| Crystal | Space group | System | Functional | Remark | Isotropic ¹⁷O HFCC [MHz] | Oxygen-17 anisotropic hyperfine constant b, defined by A∥ = a + 2b [MHz] | e²qQ/h for ¹⁷O [MHz] | Local spin population from Voronoi analysis [electrons] |
|---|---|---|---|---|---|---|---|---|
| monoclinic HfO2 | P21/c | C on O's site, charge -1, spin 1/2, on the O site with 4 Hf at a mean 2.20 Å, about C1 symmetry, nucleus: O with 4 Hf at 2.13 to 2.27 Å, 2.66 Å from the atom with the most spin | PBEsol on HSE06 geometries | this charge is never the stable one | -5.77 | -4.77 | -0.73 | 0.029 |